Computed values

Q: What does r2SCAN give for TaCoGa (space group P-6m2, hexagonal)?
A: The DOS at E$_{F}$ with SOC is 0.55 per eV per atom.

Q: What does r2SCAN give for La2Pt4Ga3Ge (space group P-4m2)?
A: The DOS at E$_{F}$ with SOC is 0.52 per eV per atom.

Task: estimate the r2SCAN result for Sr$_{2}$Ir$_{3}$ZnSb$_{4}$ (space group P-4m2, tetragonal).
Answer: DOS at E$_{F}$ with SOC 0.46 per eV per atom

Task: estimate the r2SCAN result for SrIr$_{6}$In$_{12}$ (space group R-3m, rhombohedral).
Answer: DOS at E$_{F}$ with SOC 0.36 per eV per atom

Q: What does r2SCAN give for La$_{2}$IrSn (space group P2$_{1}$/m, monoclinic)?
A: The DOS at E$_{F}$ with SOC is 0.75 per eV per atom.

Q: What does r2SCAN give for TiWN$_{2}$ (space group P4/mmm, tetragonal)?
A: The DOS at E$_{F}$ with SOC is 0.49 per eV per atom and the cohesive energy E$_{c}$ including the spin-orbit interaction is 6.34 eV per atom.

Q: What does r2SCAN give for Y$_{2}$Pt$_{3}$AlSi$_{4}$ (space group P-4m2, tetragonal)?
A: The DOS at E$_{F}$ with SOC is 0.26 per eV per atom and the cohesive energy E$_{c}$ including the spin-orbit interaction is 5.64 eV per atom.

Q: What does r2SCAN give for AgAu5Si (space group P4/mmm)?
A: The DOS at E$_{F}$ with SOC is 0.32 per eV per atom.

Q: What does r2SCAN give for BaPd$_{5}$Au$_{7}$ (space group Imm2, orthorhombic)?
A: The DOS at E$_{F}$ with SOC is 0.42 per eV per atom.

Task: estimate the r2SCAN result for Y$_{2}$SbO$_{2}$ (space group I4/mmm, tetragonal).
Answer: DOS at E$_{F}$ with SOC 0.13 per eV per atom

Q: What does r2SCAN give for VRh3Pt12 (space group P4/mmm)?
A: The DOS at E$_{F}$ with SOC is 1.38 per eV per atom and the cohesive energy E$_{c}$ including the spin-orbit interaction is 5.28 eV per atom.

Q: What does r2SCAN+rVV10 give for ZrAt$_{2}$Br (space group Cmcm, orthorhombic)?
A: The DOS at E$_{F}$ with SOC is 0.30 per eV per atom.

Task: estimate the r2SCAN result for FeNi4Pt4 (space group I4/mmm).
Answer: DOS at E$_{F}$ with SOC 0.59 per eV per atom and cohesive energy E$_{c}$ including the spin-orbit interaction 5.02 eV per atom

Task: estimate the r2SCAN result for Ti3TaAl2 (space group P-3m1).
Answer: DOS at E$_{F}$ with SOC 1.03 per eV per atom and cohesive energy E$_{c}$ including the spin-orbit interaction 5.12 eV per atom

Task: estimate the r2SCAN+rVV10 result for TlHgAuTe$_{2}$ (space group P2/c, monoclinic).
Answer: DOS at E$_{F}$ with SOC 0.03 per eV per atom

Task: estimate the r2SCAN result for Sr2Ca2Au3 (space group R-3m).
Answer: DOS at E$_{F}$ with SOC 0.79 per eV per atom